Simulation summary

Ru(EtCp)2 adsorbed on Ge(100)-(2×1), with one OH and one H on each dimer, and every OH on the same side of the row, adsorbed as the whole molecule, 0.78 per square nanometre by r²SCAN+rVV10 → shortest nonbonded distance from adsorbate Ru to surface H 2.63 Å, largest change in Ru-C bond length on adsorption 0.021 Å